Simulation summary

* amorphous In-Zn oxide (In:Zn = 5:1), In atom (bonded to 6 O; 3.59 Å from the defect) at an O vacancy holding one H (charge -1; as H on metal; the missing O was bonded to 4 In; nearest metals In at 1.7 Å, In at 2.4 Å, In at 2.4 Å, In at 2.8 Å and Zn at 3.4 Å): HSE06 on r²SCAN geometries (remark: such values missed their lab check, which had only other elements; a learned potential made the glass; metals trap two of the electrons, and in HSE06 such forms are almost never as stable as charge +1) quadrupole coupling C_Q of ¹¹⁵In 155 MHz